First-principles data

[r2SCAN+rVV10] graphene-supported W_3 cluster, lowest flat-lying form: min. d(W–W), intracluster = 2.31 Å, d_min to surface C = 2.20 Å, Bader charge transfer from the cluster to the support (positive when the cluster loses electrons) = 1.23 e, Σm_Hirshfeld over the cluster atoms (spin only) = 1.2 Bohr magnetons, E_adh (vs. isolated cluster at its as-adsorbed geometry, positive if bound) = 1.99 eV